Simulation summary

At the LDA+U level, Sb2RuFeO6 (R3) shows a near-Fermi-level density of states (DOS, window half-width ≈ 0.2 eV) of 0.490 states/eV per atom, a spin polarisation near the Fermi level of 90.52 % and a max. atomic spin moment ms of 4.003 μ_B.

According to DFT-PBEsol, tungsten molybdenum silicide (W2MoSi6) (C2/m) (-4.5% (001) biaxial strain, out-of-plane dimension fixed) has a near-Fermi-level density of states (DOS, window half-width ≈ 0.2 eV) of 0.091 states/eV per atom.

At the PBE+D3 level, the Ag-Au-Cu-Sn compound Ag3AuCu2Sn2 (Amm2) (under 20 GPa) shows a near-Fermi-level density of states (DOS, window half-width ≈ 0.2 eV) of 0.246 states/eV per atom.

According to DFT-PBE, niccolite (NiAs) (+1.5% [11-20] uniaxial strain) has a near-Fermi-level density of states (DOS, window half-width ≈ 0.2 eV) of 0.610 states/eV per atom, an E_strain of 1.150 meV per atom and a σ (uniaxial, tension positive) of 1.605 GPa.

At the WC level, a two-dimensional (2D) nanosheet of NbMoSe2Te2 shows a near-Fermi-level density of states (DOS, window half-width ≈ 0.2 eV) of 0.470 states/eV per atom.

According to DFT-PBE, Hf2HF (P-4m2) (under 6 GPa) has a near-Fermi-level density of states (DOS, window half-width ≈ 0.2 eV) of 0.477 states/eV per atom and a mean magnitude of the group velocity on the Fermi surface of 3.576 10⁵ m/s.

According to RPBE, strontium hafnium manganese oxide (Sr2HfMnO6) (P4/mmm) (remark: not the ground state; doubtful) has a near-Fermi-level density of states (DOS, window half-width ≈ 0.2 eV) of 0.146 states/eV per atom and a spin polarisation near the Fermi level of 73.93 %.

At the optB88-vdW level, barium calcium niobium oxide (BaCaNb2O6) (P4/mmm) (+2.25% axial strain along [100] at fixed cross-section) shows a near-Fermi-level density of states (DOS, window half-width ≈ 0.2 eV) of 0.255 states/eV per atom.

According to r²SCAN+D3(BJ), Cd (Fm-3m) has a near-Fermi-level density of states (DOS, window half-width ≈ 0.2 eV) of 0.351 states/eV per atom.

At the DFT (LDA) level, beta-FeB (Pnma) (no spin) shows a near-Fermi-level density of states (DOS, window half-width ≈ 0.2 eV) of 1.375 states/eV per atom.

According to DFT (r2SCAN), copper selenide (CuSe) (P42/mmc) has a near-Fermi-level density of states (DOS, window half-width ≈ 0.2 eV) of 0.339 states/eV per atom and a mean magnitude of the group velocity on the Fermi surface of 7.594 10⁵ m/s.

According to DFT-PBEsol, TiN (P63/mmc) (+2% uniaxial strain along [11-20], other dimensions held) has a near-Fermi-level density of states (DOS, window half-width ≈ 0.2 eV) of 0.557 states/eV per atom, an E_strain of 5.719 meV per atom and a σ (uniaxial, tension positive) of 9.817 GPa.